DFT results

Q: What does r2SCAN give for Y2RhGa (P2_1/m)?
A: The perceptual lightness L* is 78, the colour parameter a* is -1, the CIELAB yellow-blue coordinate b* is 7 and the C*_ab is 7.

Task: estimate the r2SCAN result for MnCuAu2 (I4/mmm).
Answer: perceptual lightness L* 81, colour parameter a* 2, CIELAB yellow-blue coordinate b* 0.00 and C*_ab 2

Q: What does r2SCAN give for Ag15AuIn4 (P4/mmm)?
A: The perceptual lightness L* is 94, the colour parameter a* is -1, the CIELAB yellow-blue coordinate b* is 9 and the C*_ab is 9.

Q: What does r2SCAN give for LaY2Ag2Al7 (R-3m)?
A: The perceptual lightness L* is 81, the colour parameter a* is -2, the CIELAB yellow-blue coordinate b* is 2 and the C*_ab is 3.

Task: estimate the r2SCAN result for MnFe2Rh3 (P4/mmm).
Answer: perceptual lightness L* 82, colour parameter a* -2, CIELAB yellow-blue coordinate b* 2 and C*_ab 3

Q: What does r2SCAN give for CsPtUO6 (Imma)?
A: The perceptual lightness L* is 52, the colour parameter a* is 0.00, the CIELAB yellow-blue coordinate b* is -9 and the C*_ab is 9.

Task: estimate the r2SCAN+rVV10 result for Ca2Bi (P4/nmm).
Answer: perceptual lightness L* 65, colour parameter a* 3, CIELAB yellow-blue coordinate b* -8 and C*_ab 8

Q: What does r2SCAN+rVV10 give for SbAs2 (C2/m)?
A: The perceptual lightness L* is 80, the colour parameter a* is 1, the CIELAB yellow-blue coordinate b* is -2 and the C*_ab is 3.